| Compound | System | Functional | Shortest rhodium-rhodium bond from adsorbate to surface [angstrom] | Shortest C–Rh bond length between adsorbate and surface [angstrom] | d_max(Rh-C) within the adsorbate [angstrom] | d_max(C-O) within the adsorbate [angstrom] | d_max(Rh-O) within the adsorbate [angstrom] | max. C-C bond length (adsorbate) [angstrom] |
|---|---|---|---|---|---|---|---|---|
| Rh(hfac)(CO)2 adsorbed on Rh(211) precovered with 5.6 CO per nm² | 1.78 nm² cell, hfac: hexafluoroacetylacetonate | rev-vdW-DF2 | 2.64 | 1.91 | 2.10 | 1.33 | 2.20 | 1.54 |